r2SCAN+rVV10 gives the reaction Hf(NMe2)4 → Hf(NMe2)3* + NMe2* (Hf(NMe2)4 = tetrakis(dimethylamido)hafnium) at a full inhibitor layer of butanethiol (bound by BuSH → C4H9* + S* + ½ H2; 2.7 per nm²) on bare W(110) (1.48 nm² cell) (remark: not checked against measurements; the inhibitors move aside, over an unknown barrier) a transition-state energy (relative to the separated reactants) of 0.86 eV, an activation barrier (from the adsorbed state) of 1.76 eV, a shift of the transition-state energy by the inhibitor (inhibited less uninhibited surface, each at its best site) of 4.44 eV and a reaction energy (from the separated reactants to the adsorbed products) of -0.58 eV.
ωB97M-V/C-PCM//B3LYP-D4 with no outer waters gives the aqueous equilibrium [Si(OH)4] + C4H6O5 ⇌ [Si(C4H4O5)(OH)2(H2O)] + H2O (ligand, in any protonation state: L-malate) (remark: not checked against measurements, and ωB97M-V/SMD's mean absolute error on binding constants is 8.1 log units) a log10 of the equilibrium constant at 25 °C of -5.2.
RPBE//rev-vdW-DF2 predicts that adsorbed CH3CN on Ni–Si-terminated NiSi(010) (lattice constants ordered b < a < c) (remark: the same calculation in rev-vdW-DF2 missed its lab check on binding energies) has a harmonic free energy of adsorption at 10 Pa (200 °C) of 0.27 eV, a harmonic free energy of adsorption at 10 Pa (300 °C) of 0.52 eV and a harmonic free energy of adsorption at 10 Pa (400 °C) of 0.77 eV.
ωB97M-V//ωB97X-D3(BJ) predicts that the gas-phase oxidative-addition pathway from Pt(CH3)2 + N2H4 to Pt(CH3)2(NH2)2 (remark: this method missed its lab check on activation energies; spin-contaminated) has a transition-state enthalpy at 298 K (relative to the separated reactants, singlet path, step 2 of 2) of 63.4 kJ/mol.
RPBE//rev-vdW-DF2 gives the decomposition of chemisorbed or physisorbed AlHI to surface-bound AlH and I on Al/Co-terminated CoAl(110) (remark: this method puts whole depositions too far uphill) a reaction energy (each species adsorbed separately) of 0.19 eV.
r2SCAN + SOC + Boltzmann transport with a constant mean free path predicts that cubic cesium silver gold chloride Cs2AgAuCl6 (Fm-3m, cubic) (structure optimized with r2SCAN) (remark: not checked against measurements; without dispersion, so weakly bound layers or chains may lie too far apart) has a transverse orbital magnetoresistance Δρ/ρ (averaged over three axes, with field times mean free path at 100 T nm) of 2.3 %, a transverse orbital magnetoresistance Δρ/ρ (averaged over three axes, with field times mean free path at 1000 T nm) of 46 %, a longitudinal orbital magnetoresistance Δρ/ρ (averaged over three axes, with field times mean free path at 100 T nm) of 0.52 % and a longitudinal orbital magnetoresistance Δρ/ρ (averaged over three axes, with field times mean free path at 1000 T nm) of 8.2 %.
PW6B95-D3(BJ)//ωB97X-D3(BJ) predicts that the gas-phase oxidative addition PtCl2(CO)2 + SiH2Cl2 → PtH(SiHCl2)Cl2(CO)2 (remark: the same calculation in ωB97M-V missed its lab check on transition metals' reaction enthalpies) has a reaction enthalpy at 298 K of 27.2 kJ/mol.
HSE06 predicts that H_ad–Ti_Mo complex, free-standing 2H-phase MoTe2 single layer (remark: the same atoms are lower as another defect; not checked against measurements) has a formation energy when neutral (from hcp Ti, H2 gas and bcc Mo) of -0.03 eV.
transition-state theory on optB88-vdW//r2SCAN+rVV10 (no better than guessing on published processes) gives the initial uptake of RuO4 after the inhibitor ethanethiol (100 Pa; a layer with a one-molecule gap in each cell wherever it stays) on bare TiN(100) vs. a-SiO2, σ(OH) = 4.1 nm⁻² (precursor partial pressure 10 Pa) (remark: r2SCAN+rVV10 missed its lab check on sticking probabilities; first steps on ideal surfaces, not a film's selectivity; one patch of a glass that a learned potential made; the limits are for a further step that takes 1 s or no time; the slab has a lower form; this approach missed its lab check on selectivity; uptake on TiN(100) is rough) a lower limit of log10 of the uptake rate on TiN(100) over that on SiO2 (150 °C) of 10.1, a lower limit of log10 of the uptake rate on TiN(100) over that on SiO2 (250 °C) of 9.0, a lower limit of log10 of the uptake rate on TiN(100) over that on SiO2 (350 °C) of 8.2, a upper limit of log10 of the uptake rate on TiN(100) over that on SiO2 (150 °C) of 22.2, a upper limit of log10 of the uptake rate on TiN(100) over that on SiO2 (250 °C) of 21.1 and a upper limit of log10 of the uptake rate on TiN(100) over that on SiO2 (350 °C) of 20.3.
PBEsol at r2SCAN's lattice predicts that Al on Si's site next to As on Si's site in alpha-quartz SiO2 (P3221) (charge 0, C1 symmetry, local vibrational mode: the only one, mostly of atoms other than the defect's Al, in a phonon gap) (remark: its lab check passed, but had no case like this) has a harmonic wavenumber of 949 cm-1.
r2SCAN-D4/SMD//B3LYP-D4 with no outer waters predicts that the aqueous conversion of [Ti(C6H4NO2)(OH)3(H2O)] (distorted octahedral, singlet, ligand bound by 1 carboxyl O and 1 ring N) to [Ti(C6H4NO2)(OH)3] (trigonal bipyramidal, singlet, ligand bound by 1 carboxyl O and 1 ring N) (balanced by liquid water; ligand, in any protonation state: picolinate) (remark: not checked against measurements) has a standard Gibbs energy change at 25 °C of 5.7 kJ/mol.
HSE06 ΔSCF on r2SCAN geometries predicts that Y on Ti's site in anatase TiO2 (I41/amd) (charge -1, atom: O with 2 Ti at 1.91 to 1.93 Å and 1 Y at 2.24 Å, 2.2 Å from the defect) (remark: such values missed their lab check) has a core-level O 1s binding-energy shift (relative to the perfect crystal) of -0.40 eV.
ωB97X-D3(BJ) gives gaseous MoO2F2 (name: difluorodioxomolybdenum) a Hirshfeld charge on the Mo atom of 1.10 e, a Hirshfeld charge on each O atom of -0.32 e and a Hirshfeld charge on each F atom of -0.23 e.
r2SCAN on r2SCAN+rVV10 geometries gives a surface Ru atom (bonded to H and 9 Ru; level with the adsorbate-free surface's top heavy atom; one of 2 alike) beside reacted SiH2(NMe2)2 (split into C4H13N2Si (on Ru) and H (on Ru)) on bare Ru(0001) (coverage 0.99 per nm²) (remark: other products may be lower) a Bader charge of Ru (ground state) of 0.00 e and a Bader charge of Ru (with the core hole, counting its charge) of -0.28 e.
RPBE//rev-vdW-DF2 predicts that the CH3C(C)C adsorbate on Ir(111) (remark: the same calculation in rev-vdW-DF2 missed its lab check) has a formation energy (against CH4(g) and H2(g)) of 5.39 eV.
HSE06 predicts that interstitial molecular O2 in amorphous InGaZnO4 (void-adjacent sites (mean), Fermi energy at the CB minimum, w.r.t. O2 gas) (remark: a learned potential made the glass; not checked against measurements, and a related check on crystals missed; without dispersion) has a formation energy (charge 0) of 1.03 eV, a formation energy (charge -1) of 0.22 eV and a formation energy (charge -2) of -0.19 eV.
r2SCAN+rVV10 gives the band of the Si-N stretch of NH2 bonded to Hf and Si (mixed with the motion of the slab's own bonds; 4 modes per cell) at the reacting site before the step N-HfCl3* + NH3 → N-HfCl2(NH2)* + HCl (earlier: HfCl4 binds at N-H and loses Cl as HCl) on β-Si3N4(0001) with 6.0 NH2 and 6.0 NH per nm² (1.5 nm² cell) (remark: not checked against measurements) an infrared intensity (per cell, field normal to the surface) of 160 km/mol.
HSE06 predicts that Hf at the Ga position (HfGa) in alpha-gallia (R-3c, rhombohedral) has a distance from the Hf atom to its nearest neighbour, O (charge +1) of 1.99 Å and a displacement of the Hf atom from the lattice site (charge +1) of 0.04 Å.
HSE06 gives O vacancy with 2 added F atoms near the amorphous Al2O3/amorphous InGaZnO4 interface (a-Al2O3 side of interface 1, d = 0.6 Å) (remark: one site in one model; shallow levels aren't counted; includes a wider rearrangement of the stack) a stable charge across the gap of amorphous InGaZnO4 of 0.00 e.
HSE06-D3//r2SCAN+rVV10 predicts that SiHCl3 at the mono-H-terminated Si(111) surface, one H per topmost Si (associative (non-dissociative) adsorption at 0.87 nm⁻²) (remark: not checked against measurements) has an adsorption energy (negative if bound) of -0.39 eV.
r²SCAN gives an In atom (bonded to 6 O; 3.56 Å from the defect) at interstitial H (charge -1; as H on metal; nearest metals Ga at 1.6 Å, Ga at 2.1 Å, Zn at 2.9 Å, Ga at 3.2 Å and Ga at 3.2 Å) in amorphous In-Ga-Zn-O (In:Ga:Zn = 2:1:2) (remark: not checked against measurements; a learned potential made the glass; usually not the lowest form at this charge; without the cell's charged background, about 0.2 eV higher per unit of positive charge; with the core hole its sign may differ) an initial-state In 1s binding-energy shift (relative to its element's mean in the defect-free film) of 0.04 eV and an initial-state In 1s binding-energy shift (relative to the same atom without the defect) of -0.03 eV.
r2SCAN+rVV10 predicts that the reaction HfCp2Cl2 → Hf(C5H5)2Cl* + Cl* (HfCp2Cl2 = dichlorobis(cyclopentadienyl)hafnium) on non-crystalline Ta2O5 with 4.7 surface OH groups per square nanometer (simulation cell cross-section 1.27 nm²) (remark: one patch of a glass that a learned potential made; the slab has a lower form) has a Hf-O distance at the transition state (a bond that the reaction forms) of 2.17 Å, a Cl-Ta distance at the transition state (a bond that the reaction forms) of 2.41 Å, a Hf-Cl distance at the transition state (a bond that the reaction breaks) of 3.03 Å and a lower bound on the transition state's imaginary frequency of 23 cm-1.
rev-vdW-DF2 gives the band of the Si-Si stretch of Si bonded to three C and Si (mixed with the motion of the slab's own bonds; one mode per cell) at the reacting site after the step Si-H* + SiMe3(NMe2) → Si-SiMe3* + HNMe2 on H-passivated Si0.5Ge0.5(100)-2×1 surface with one H atom per dimer atom (supercell cross-section 1.2 nm²) (remark: one random arrangement of the alloy; the product may have lower forms) a harmonic wavenumber of 430 cm-1.
r2SCAN+rVV10 predicts that the ligand transfer F* + Si(CH3)4 → CH3* + SiF(CH3)3, which hands CH3 to the added Hf atom (originally bonded to 6 F) on HfF4 (100) with one HfF4 unit added (1.52 nm^2 surface supercell) has a C-Hf distance at the transition state (a bond that the reaction forms) of 2.29 Å, a Si-F distance at the transition state (a bond that the reaction forms) of 1.97 Å, a Si-C distance at the transition state (a bond that the reaction breaks) of 2.39 Å, a F-Hf distance at the transition state (a bond that the reaction breaks) of 2.02 Å and a lower bound on the transition state's imaginary frequency of 218 cm-1.
HSE06-D3(BJ)//r2SCAN+rVV10 gives the clean rutile SnO2(110) surface (1.29 nm^2 surface supercell) (remark: sensitive to the slab's thickness) a highest occupied level of the slab (relative to vacuum) of -8.65 eV and a lowest unoccupied level of the slab (relative to vacuum) of -6.22 eV.
DLPNO-CCSD(T)/CBS//B3LYP-D4 plus ωB97M-V/SMD solvation gives the aqueous cleavage of the Si-O bond of Si(OH)3-OCH3 (a cluster model of deposited SiO2) by water (extra explicit H2O: 3, medium: pure water, mechanism: associative) (remark: this method missed its lab check) a Gibbs energy of the reactant complex relative to the separated reactants (25 °C) of 11.4 kJ/mol, a Gibbs energy of the first transition state relative to the separated reactants (Si-O forms, 25 °C) of 59.1 kJ/mol, a Gibbs energy of the first intermediate relative to the separated reactants (adduct, 25 °C) of 58.9 kJ/mol, a Gibbs energy of the second transition state relative to the separated reactants (3 H transfers, 25 °C) of 96.4 kJ/mol, a Gibbs energy of the second intermediate relative to the separated reactants (adduct, 25 °C) of 55.3 kJ/mol and a Gibbs energy of the third transition state relative to the separated reactants (Si-O breaks, 25 °C) of 58.1 kJ/mol.
PBEsol gives anatase TiO2 co-doped with 1 In and 1 P on Ti sites per 8 formula units (lowest-energy arrangement identified, unstressed, Cm, a ≤ b in the ideal anatase setting) (remark: the same calculation in PBEsol on the r2SCAN+rVV10 structure missed its lab check) an optical permittivity along a of 6.24, an optical permittivity along b of 5.71 and an optical permittivity along c of 5.33.
binary-encounter-Bethe (BEB) theory on Hartree-Fock orbitals with an ωB97M-V threshold gives gaseous In(MeCp)Me (name: methyl(methylcyclopentadienyl)indium) (remark: not checked against measurements) an electron-impact ionization rate coefficient (Maxwellian electrons, kT = 2 eV) of 1.6e-15 m³/s, an electron-impact ionization rate coefficient (Maxwellian electrons, kT = 3 eV) of 8.1e-15 m³/s, an electron-impact ionization rate coefficient (Maxwellian electrons, kT = 5 eV) of 3.8e-14 m³/s and an electron-impact ionization rate coefficient (Maxwellian electrons, kT = 10 eV) of 1.6e-13 m³/s.
ωB97M-V//ωB97X-D3(BJ) gives the reaction SnCl(NH2)3⁺(g) → SnCl(NH2)2(g) + NH2⁺(g) (remark: not checked against measurements) a dissociation energy at 0 K of 5.34 eV.
r2SCAN+rVV10 gives the reaction H* + H* → H2(g) (recombinative desorption) at two bonded surface atoms (Al-H and N-H) on otherwise clean AlN(11-20) (1.07 nm² cell) (remark: this method missed its lab check on barriers) an activation barrier of 1.50 eV and a reverse barrier (from the adsorbed products) of 0.84 eV.
r²SCAN predicts that hexagonal magnesium rhodium arsenide MgRh6As4 (P-6m2, hexagonal) (structure optimized with r2SCAN) has a product ρλ of resistivity and mean free path (constant mean free path, along a) of 22.7 ×10⁻¹⁶ Ω m², a product ρλ of resistivity and mean free path (constant mean free path, along c) of 21.5 ×10⁻¹⁶ Ω m² and a product ρλ of resistivity and mean free path (constant mean free path, from the conductivity's mean over directions) of 22.3 ×10⁻¹⁶ Ω m².
HSE06 on r2SCAN geometries predicts that phosphorus on an oxygen site at an I2-type (0001) stacking fault in hexagonal zinc(II) oxide (P63mc, hexagonal) (charge state -1) (remark: not checked against measurements) has a segregation energy (on the site nearest the fault plane, negative if bound, from the side of the polar fault on which the guest's energy is lower) of -0.060 eV.